SCAN gives BaSrMg4 (F-43m) a density of states within about 0.2 eV of the Fermi level of 0.866 states/eV per atom. LAK gives AuSbSn (F-43m, #216) (remark: doubtful) a density of states within about 0.2 eV of the Fermi level of 0.340 states/eV per atom.